amorphous ZrO₂-TiO₂ (molar ratio 53:47) / r2SCAN+rVV10 (remark: a learned potential made the glass; this method failed its lab check; its conductivities tend to be low) / vibrational thermal conductivity at 600 K in the Allen–Feldman model 1.24 W/(m·K)
amorphous HfO₂-BaO (molar ratio 65:35) / r2SCAN+rVV10 (remark: a learned potential made the glass) / Cahill-Pohl minimum thermal conductivity at room temperature 0.69 W/(m·K) / Cahill minimum lattice thermal conductivity κ_min at high temperature 0.73 W/(m·K) / vL 3.99 km s⁻¹ / S-wave velocity 2.07 km s⁻¹
amorphous SiO₂-Al₂O₃-P₂O₅ (molar ratio 80.2:15.6:4.2) / r2SCAN+rVV10 (remark: a learned potential made the glass) / material density 2.221 g/cm3 / Young's modulus 68.369 GPa / average cation coordination number 4.014 / average bond length 1.646 Å / formation energy E_f -2.950 eV atom⁻¹
amorphous SiO₂-Na₂O-Al₂O₃ (molar ratio 76.5:15.4:8) / r2SCAN with HSE06's shift (remark: a learned potential made the glass) / calculated Eg (Tauc) 6.236 eV / refractive index (633 nm) 1.507